CaMgYZn in P4mm by GGA-PBEsol => average volume per atom 25.5 Å^3/atom
BaCu4P2 in C2/m by PET-OMat-S (machine-learned potential) => heat of formation -0.43 eV atom⁻¹
Ca4Mg in I4/m by PBEsol+D3(BJ) => DOS within ~0.2 eV of E_F 1.196 states/eV per atom
As3GeIr4La2 in P-4m2, gallium on the germanium site (GaGe), 1 of 4 replaced by vdW-DF-C09 => DOS within ~0.4 eV of E_F 0.561 states/eV per atom
Fe3Ge3Mn2 in R-3m by r2SCAN meta-GGA (remark: doubtful) => average volume per atom 12.7 Å^3/atom
Pb4S4SnTe in I4mm by GGA-PBEsol => average volume per atom 27.6 Å^3/atom
AlPSSi in P3m1, nanosheet, 3 layers thick by r2SCAN+D3(BJ)-ATM => energy of cleavage 0.29 J/m2
(100) Be2N2Sr surface in I4/mcm, d_slab = 8.4 Å by r2SCAN meta-GGA => surface energy 2.22 J/m2